Calculated properties

Compound; System; Theory; Remark; Specific surface energy [J/m²]
perovskite GdVO3; (100) surface, 5.6 Å film; r2SCAN; "not the ground state; doubtful: it includes the strain energy of another functional's geometry"; 1.48